| compound | space group | system | method | remark | result | measured |
|---|---|---|---|---|---|---|
| BiNa₆O₈Sb | P2, No. 3 | - | SevenNet-0 (machine-learned potential) | - | min. optical phonon freq. at Γ (imag. as negative) 78.76 1/cm | - |
| Ge₆Si₅Sn | C2, No. 5 | (010)-plane biaxial strain: +2%, cell clamped out of plane | PET-MAD-S 1.6 (machine-learned potential) | - | min. optical phonon freq. at Γ (imag. as negative) 82.22 1/cm | - |
| FNa₂S₂Y | Cmmm, No. 65 | - | DFT (PBEsol) | - | min. optical phonon freq. at Γ (imag. as negative) 74.25 1/cm | - |
| beta-O₂Sb | C2/c, No. 15 | uniaxial strain ∥ [100]: +1.5% | PET-OMAD-S+D3(BJ) (machine-learned potential) | - | min. optical phonon freq. at Γ (imag. as negative) 77.78 1/cm | - |
| O₂Sn | I4₁/amd, No. 141 | constrained to the TiO₂ lattice | r2SCAN meta-GGA | - | min. optical phonon freq. at Γ (imag. as negative) 127.7 1/cm; orientationally averaged electronic relative permittivity εr,∞ 3.384; long-wavelength refractive index n∞ averaged over polarisation directions 1.839; birefringence (ne − no) 0.030 | unstrained O2Sn (cassiterite (rutile), P42/mnm): size of the birefringence = 0.097 (at 589 nm); unstrained O2Sn (rutile, P42/mnm): electronic permittivity = 3.92 (low temperature), refractive index = 2.006 |
| Hg4Se3Te | Pmm2 | - | Stillinger-Weber (force field) | - | min. optical phonon freq. at Γ (imag. as negative) 41.88 1/cm | - |
| GaIn₂P₃ | Imm2, No. 44 | -2.4% axial strain along [001] at fixed cross-section | r2SCAN meta-GGA | - | min. optical phonon freq. at Γ (imag. as negative) 70.00 1/cm | - |
| 4H-CSi | P6₃mc, No. 186 | uniaxial strain ∥ [1-100]: +2.4% | MACE-MPA-0 (machine-learned potential) | - | min. optical phonon freq. at Γ (imag. as negative) 185.7 1/cm | - |
| bromellite (BeO) | - | - | revPBE+D3(BJ) | doubtful | min. optical phonon freq. at Γ (imag. as negative) 407.9 1/cm | - |
| Si₄TiZr₃ | Pm, No. 6 | - | PET-OMAD-S (machine-learned potential) | - | min. optical phonon freq. at Γ (imag. as negative) 145.8 1/cm | - |
| NbMoN2 | R-3m | - | PET-MAD-S 1.6 (machine-learned potential) | doubtful: it relaxed to a cell whose proportions differ from the given one's by over 8% | min. optical phonon freq. at Γ (imag. as negative) -291.5 1/cm | - |
| PbZnSe2 | R-3m | - | DFT (PBEsol) | - | min. optical phonon freq. at Γ (imag. as negative) 27.44 1/cm | - |
| rhombohedral Bi₂Se₃ | - | - | GFN1-xTB (tight binding) | - | min. optical phonon freq. at Γ (imag. as negative) 46.48 1/cm | - |
| Ca₃P₄Zn₄ | Immm, No. 71 | - | PET-OMAD-S (machine-learned potential) | - | min. optical phonon freq. at Γ (imag. as negative) -58.48 1/cm | - |
| AgAsO₃ | R3m, No. 160 | - | SevenNet-l3i5 (machine-learned potential) | - | min. optical phonon freq. at Γ (imag. as negative) -123.4 1/cm | - |
| AlCu | R-3m, No. 166 | uniaxial strain ∥ [0001]: -1.2% | PET-OMat-S (machine-learned potential) | - | min. optical phonon freq. at Γ (imag. as negative) 167.8 1/cm | - |
| CN₂Ti₂V | P-3m1, No. 164 | - | PET-OMat-S (machine-learned potential) | - | min. optical phonon freq. at Γ (imag. as negative) 151.8 1/cm | - |
| ZnGeN2 | R3m | +0.8% biaxial strain in the (0001) plane | PW91 | - | min. optical phonon freq. at Γ (imag. as negative) 119.3 1/cm | - |
| TiSiO4 | Cmmm | -0.75% biaxial strain in the (010) plane | DFT (PBEsol) | - | min. optical phonon freq. at Γ (imag. as negative) 137.0 1/cm | - |
| BiCl₄Li | C2/m, No. 12 | - | MACE-MPA-0+D3(BJ) (machine-learned potential) | - | min. optical phonon freq. at Γ (imag. as negative) 67.61 1/cm | - |
| Hf₂N₄Si | Cc, No. 9 | - | PET-OMat-S (machine-learned potential) | - | min. optical phonon freq. at Γ (imag. as negative) 69.28 1/cm | - |
| CrCuO₄Sr₂ | P4/mmm, No. 123 | - | PET-OMat-S (machine-learned potential) | not the ground state | min. optical phonon freq. at Γ (imag. as negative) 115.2 1/cm | - |
| CaTe₄Zn₃ | Amm2, No. 38 | - | MACE-MPA-0 (machine-learned potential) | - | min. optical phonon freq. at Γ (imag. as negative) 15.23 1/cm | - |
| C₃Hf₂W₂ | R-3m, No. 166 | - | DFT (PBE) | - | min. optical phonon freq. at Γ (imag. as negative) 47.57 1/cm | - |